First-principles data

## amorphous InGaZnO4 with 6.9 OH per nm², Cl atom (bonded to Si; Cl-Si 2.15 Å) of intact adsorbed SiHCl3, coverage 0.86 per nm²
r2SCAN ΔSCF on r2SCAN+rVV10 geometries results
remark: not checked against measurements; one small patch, and a learned potential made the glass; the surface is metastable, as it has a lower form; at best metastable, as a reacted form is lower; a bond of the surface opens
Cl 2p3/2 CLS vs. Si-bonded Cl in gas-phase SiHCl<sub>3</sub>: -3.09 eV
initial-state component of the Cl 2p3/2 binding energy shift with respect to Cl bound to Si in gaseous SiHCl<sub>3</sub>: -1.77 eV
Cl 2p3/2 core-level shift minus its initial-state part, relative to Cl bonded to Si in gas-phase SiHCl<sub>3</sub>: -1.32 eV

## aqueous conversion of [Ru(NH2OH)2(H2O)4]³⁺ (octahedral, doublet, ligand bound by 1 O on N and 1 amine N, protonated at O on N and amine N) to [Ru(NH2OH)2(H2O)4]³⁺ (octahedral, doublet, ligand bound by 2 O on N, protonated at amine N ×2), ligand, in any protonation state: hydroxylamine
PBE0-D3(BJ)/SMD//B3LYP-D4 with no outer waters results
remark: not checked against measurements
standard Gibbs free energy change at 25 °C: 3.8 kJ/mol